aqueous conversion of [Ni(C10H12N2O8)(H2O)]²⁻ (octahedral, triplet, ligand bound by 2 amine N and 3 carboxyl O) to [Ni(C10H12N2O8)]²⁻ (octahedral, triplet, ligand bound by 2 amine N and 4 carboxyl O), balanced by liquid water; ligand, in any protonation state: ethylenediaminetetraacetate / r2SCAN-D4/SMD//B3LYP-D4 with no outer waters (remark: not checked against measurements; a species may have a lower form) / ΔG⦵ at 25 °C: -12.7 kJ mol⁻¹